{"compound": "cubic YCo4Ga", "space_group": "F-43m", "system": "uniaxial [001] strain of -3%, laterally clamped", "method": "HSE", "lowest Γ-point phonon frequency excluding acoustic modes (imaginary reported as negative) [cm^-1]": 104.9}
{"compound": "KCaAs", "space_group": "P4/nmm", "method": "GGA-PBEsol", "total (electronic + ionic) dielectric constant": 15.5}
{"compound": "tetragonal Mg2TiSn", "space_group": "P4/mmm", "method": "r²SCAN+SOC", "N(E) within ~0.2 eV of EF [states/eV per atom]": 0.551}
{"compound": "monoclinic CaCu2SiSe2Te2", "space_group": "C2", "method": "r²SCAN", "remark": "without LO-TO splitting", "highest Γ-point phonon frequency [cm^-1]": 389}